First-principles data

PBEsol gives Mg4Nb2O9 in P321 (P321 order with 8% unlike pairs) a total-energy difference E − E(ordered P-3c1) of 126.7 meV atom⁻¹.